Task: estimate the GGA-PBEsol result for GaAl2N3 (Cm) (Cm order with 50% unlike pairs).
Answer: volume per atom 11 Å³ per atom